Calculated properties

A C atom (bonded to 3 H and N; one of 10 alike) of intact adsorbed Ta(NMe2)5 on unpassivated silicon (100) in the p(2×2) tilted-dimer structure (surface coverage 0.85 nm⁻²) was studied in r2SCAN+rVV10 (remark: partly dissociated, with a bond stretched by over 18%; at best metastable, as a reacted form is lower), where its shortest C–H bond equals 1.09 Å, its longest C–H bond equals 1.10 Å, its C-N bond distance equals 1.46 Å and its Δz above the uppermost heavy atom of the adsorbate-free surface equals 2.6 Å.
Within r2SCAN+rVV10, a C atom (in C12H33N4Zr; bonded to 2 H, N and C; C-N 1.48 Å, C-C 1.51 Å) of reacted Zr(NEtMe)4 (turned into C12H33N4Zr (with H from the slab, on O)) on α-quartz SiO₂(0001) with a geminal silanol surface concentration of 9.7 × 10¹⁴ cm⁻² (surface coverage 0.70 nm⁻²) (remark: other products may be lower) is found to have a shortest C–H bond of 1.09 Å, a longest C–H bond of 1.10 Å and a Δz above the uppermost heavy atom of the adsorbate-free surface of 3.3 Å.
Within r2SCAN+rVV10, a C atom (in C6H15InN; bonded to 2 H, N and C) of reacted (3-dimethylaminopropyl)dimethylindium (split into C6H15InN (on O) and CH3 (on In)) on bare amorphous InGaZnO4 (coverage 0.86 per nm²) (remark: one small patch, and a learned potential made the glass; other products may be lower) is found to have a shortest C–H bond of 1.09 Å, a longest C–H bond of 1.10 Å, a C-N bond distance of 1.48 Å, a C–C bond length of 1.53 Å and a Δz above the uppermost heavy atom of the adsorbate-free surface of 1.3 Å.
A C atom (bonded to 3 H and N; one of 3 alike) of intact adsorbed NMe3 on TiSi₂(001) (Strukturbericht C54, clean surface) (surface coverage 0.64 nm⁻²) was studied in r2SCAN+rVV10 (remark: the thin slab distorts; the surface is metastable, as it has a lower form), where its shortest C–H bond equals 1.09 Å, its longest C–H bond equals 1.10 Å, its C-N bond distance equals 1.48 Å and its Δz above the uppermost heavy atom of the adsorbate-free surface equals 3.1 Å.
A C atom (bonded to 3 H and In, and to Hf of the surface) of intact adsorbed InMe3 on hydroxylated monoclinic HfO₂ (1̄11) facet with 2.3 terminal OH and 2.3 μ-OH groups per nm² (surface coverage 0.76 nm⁻²) was studied in r2SCAN+rVV10, where its shortest C–H bond equals 1.09 Å, its longest C–H bond equals 1.10 Å, its C-In bond distance equals 2.49 Å, its length of the C-Hf bond to the substrate equals 2.41 Å and its Δz above the uppermost heavy atom of the adsorbate-free surface equals 0.8 Å.
A C atom (in C6H17N3Si; bonded to 3 H and N; C-N 1.47 Å; one of 4 alike) of reacted SiH(NMe2)3 (split into C6H18N3Si (on W) and H (on W)) on clean (110) surface of tungsten (surface coverage 0.88 nm⁻²) was studied in r2SCAN+rVV10 (remark: other products may be lower), where its shortest C–H bond equals 1.08 Å, its longest C–H bond equals 1.10 Å and its Δz above the uppermost heavy atom of the adsorbate-free surface equals 3.1 Å.
A C atom (in CH3; bonded to 3 H, and to 3 Ru of the surface) of the adsorbed product of the step SiMe3* → SiMe2* + Me* (earlier: SiMe3(NMe2) dissociates at its bond to NMe2) on bare Ru(0001) (coverage 0.99 per nm²) was studied in r2SCAN+rVV10 (remark: the product may have lower forms), where its shortest C–H bond equals 1.11 Å, its longest C–H bond equals 1.12 Å, its length of the shortest bond from carbon to surface ruthenium equals 2.26 Å, its longest adsorbate–surface C–Ru bond equals 2.33 Å and its Δz above the uppermost heavy atom of the adsorbate-free surface equals 1.7 Å.
A C atom (in C2H6N; bonded to 3 H and N; one of 2 alike) of reacted Hf(NMe2)4 (split into C6H18HfN3 (on Mo and O) and C2H6N (on Mo)) on Mo(110) with one threefold-site O atom per two top-layer Mo atoms (2×1 periodicity) (surface coverage 0.89 nm⁻²) was studied in r2SCAN+rVV10 (remark: other products may be lower), where its shortest C–H bond equals 1.09 Å, its longest C–H bond equals 1.10 Å, its C-N bond distance equals 1.47 Å and its Δz above the uppermost heavy atom of the adsorbate-free surface equals 1.7 Å.
A C atom (bonded to 3 H and C; one of 3 alike) of intact adsorbed (2,4-dimethylpentadienyl)(ethylcyclopentadienyl)ruthenium on bare RuAl(110) (coverage 1.00 per nm²) was studied in r2SCAN+rVV10 (remark: partly dissociated, with a bond stretched by over 18%), where its shortest C–H bond equals 1.09 Å, its longest C–H bond equals 1.10 Å, its C–C bond length equals 1.51 Å and its Δz above the uppermost heavy atom of the adsorbate-free surface equals 3.8 Å.
Within r2SCAN+rVV10, a C atom (bonded to 3 H and N; one of 4 alike) of gaseous bis(tert-butylimido)bis(dimethylamido)tungsten (W(NtBu)2(NMe2)2) (one molecule in free space) is found to have a shortest C–H bond of 1.09 Å, a longest C–H bond of 1.10 Å and a C-N bond distance of 1.45 Å.
A C atom (bonded to 2 H and 2 C; C-C 1.50 to 1.52 Å) of gaseous (1,5-cyclooctadiene)(ethylcyclopentadienyl)iridium (Ir(EtCp)(cod)) (isolated molecule) was studied in r2SCAN+rVV10, where its shortest C–H bond equals 1.09 Å and its longest C–H bond equals 1.10 Å.
A C atom (in C2H5S; bonded to 2 H, C and S) of the adsorbed product of the step OH* + EtSH → SEt* + H2O on hydroxylated hexagonal La₂O₃(0001) (10.0 OH/nm²) (surface coverage 0.83 nm⁻²) was studied in r2SCAN+rVV10 (remark: one of several forms of this termination; the surface is metastable, as it has a lower form; the product may have lower forms), where its shortest C–H bond equals 1.09 Å, its longest C–H bond equals 1.10 Å, its C–C bond length equals 1.52 Å, its C-S bond distance equals 1.83 Å and its Δz above the uppermost heavy atom of the adsorbate-free surface equals 1.7 Å.
A C atom (in C8H24N4Ta; bonded to 3 H and N; one of 8 alike) of the adsorbed product of the step O-H* + Ta(NMe2)5 → O-Ta(NMe2)4* + HNMe2 on hydroxylated α-Al₂O₃ (0001) facet with bridge-bonded OH at a surface concentration of 15.3/nm² (surface coverage 0.73 nm⁻²) was studied in r2SCAN+rVV10 (remark: the product may have lower forms), where its shortest C–H bond equals 1.08 Å, its longest C–H bond equals 1.10 Å, its C-N bond distance equals 1.44 Å and its Δz above the uppermost heavy atom of the adsorbate-free surface equals 2.8 Å.
Within r2SCAN+rVV10, a C atom (bonded to 2 H and 2 C; one of 2 alike) of intact adsorbed (benzene)(1,3-cyclohexadiene)ruthenium on clean (100)-oriented TiN surface (surface coverage 0.86 nm⁻²) (remark: partly dissociated, with a bond stretched by over 18%) is found to have a shortest C–H bond of 1.09 Å, a longest C–H bond of 1.10 Å, a smallest bond length d(C–C) of 1.51 Å, a maximum bond distance r_max(C–C) of 1.54 Å and a Δz above the uppermost heavy atom of the adsorbate-free surface of 4.7 Å.
A C atom (in C9H10O2Ru; bonded to 3 H and C) of reacted RuCpEt(CO)2 (inserted into a surface Si-N bond) on Si₃N₄ (amorphous, 4.3 NH₂ + 4.3 NH per nm²) (surface coverage 0.86 nm⁻²) was studied in r2SCAN+rVV10 (remark: one small patch, and a learned potential made the glass; the surface is metastable, as it has a lower form; other products may be lower), where its shortest C–H bond equals 1.09 Å, its longest C–H bond equals 1.10 Å, its C–C bond length equals 1.52 Å and its Δz above the uppermost heavy atom of the adsorbate-free surface equals 2.3 Å.
A C atom (bonded to 3 H and N; one of 6 alike) of gaseous tris(dimethylamino)arsine (As(NMe2)3) (one molecule in free space) was studied in r2SCAN+rVV10, where its shortest C–H bond equals 1.09 Å, its longest C–H bond equals 1.10 Å and its C-N bond distance equals 1.45 Å.
A C atom (bonded to 3 H, and to Rh of the surface) of intact adsorbed AlMe2Cl on clean (111) surface of rhodium (surface coverage 1.01 nm⁻²) was studied in r2SCAN+rVV10 (remark: partly dissociated, with a bond stretched by over 18%; at best metastable, as a reacted form is lower), where its shortest C–H bond equals 1.09 Å, its longest C–H bond equals 1.11 Å, its length of the C-Rh bond to the substrate equals 2.14 Å and its Δz above the uppermost heavy atom of the adsorbate-free surface equals 2.2 Å.
Within r2SCAN+rVV10, a C atom (bonded to 2 H, N and C) of gaseous N,N-dimethylpropylamine (NMe2Pr) (one molecule in free space) is found to have a shortest C–H bond of 1.09 Å, a longest C–H bond of 1.11 Å, a C-N bond distance of 1.46 Å and a C–C bond length of 1.52 Å.
Within r2SCAN+rVV10, a C atom (bonded to 3 H and N; one of 8 alike) of intact adsorbed Hf(NMe2)4 on clean (111) surface of aluminum (surface coverage 0.91 nm⁻²) is found to have a shortest C–H bond of 1.09 Å, a longest C–H bond of 1.10 Å, a C-N bond distance of 1.48 Å and a Δz above the uppermost heavy atom of the adsorbate-free surface of 3.1 Å.
A C atom (bonded to 3 H and N; one of 4 alike) of intact adsorbed SiMe2(NMe2)2 on bare Ir(111) (coverage 0.98 per nm²) was studied in r2SCAN+rVV10, where its shortest C–H bond equals 1.09 Å, its longest C–H bond equals 1.10 Å, its C-N bond distance equals 1.49 Å and its Δz above the uppermost heavy atom of the adsorbate-free surface equals 2.9 Å.
A C atom (bonded to 2 H, and to 2 Ni and Al of the surface) of intact adsorbed CH2 on clean (110)-oriented NiAl surface (surface coverage 1.08 nm⁻²) was studied in r2SCAN+rVV10, where its shortest C–H bond equals 1.09 Å, its longest C–H bond equals 1.12 Å, its length of the shortest bond from carbon to surface nickel equals 1.98 Å, its longest adsorbate–surface C–Ni bond equals 2.03 Å, its length of the C-Al bond to the substrate equals 2.07 Å and its Δz above the uppermost heavy atom of the adsorbate-free surface equals 1.3 Å.
A C atom (bonded to 3 H and Si; one of 2 alike) of intact adsorbed SiMe2(NMe2)2 on clean (111) surface of copper (surface coverage 1.14 nm⁻²) was studied in r2SCAN+rVV10, where its shortest C–H bond equals 1.09 Å, its longest C–H bond equals 1.10 Å, its C-Si bond distance equals 1.86 Å and its Δz above the uppermost heavy atom of the adsorbate-free surface equals 3.3 Å.
Within r2SCAN+rVV10, a C atom (in CH3; bonded to 3 H, and to 3 Co of the surface; one of 2 alike) of reacted Pt(MeCp)Me3 (split into C7H10Pt (on Co) and 2 × CH3 (on Co)) on bare Co(0001) (coverage 1.19 per nm²) (remark: other products may be lower) is found to have a shortest C–H bond of 1.10 Å, a longest C–H bond of 1.11 Å, a length of the shortest bond from carbon to surface cobalt of 2.09 Å, a longest adsorbate–surface C–Co bond of 2.30 Å and a Δz above the uppermost heavy atom of the adsorbate-free surface of 1.7 Å.
Within r2SCAN+rVV10, a C atom (in C2H5Al; bonded to 3 H and C) of the adsorbed product of the step N-H* + N-AlEt2* → (N)2AlEt* + C2H6 (earlier: AlEt3 monomer binds at N-H and loses Et as C2H6) on AlN(101̄0) fully covered with Al-NH₂ and N-H groups (one NH₂ per top Al, one H per top N) (surface coverage 1.08 nm⁻²) (remark: the product may have lower forms) is found to have a shortest C–H bond of 1.09 Å, a longest C–H bond of 1.10 Å, a C–C bond length of 1.54 Å and a Δz above the uppermost heavy atom of the adsorbate-free surface of 2.2 Å.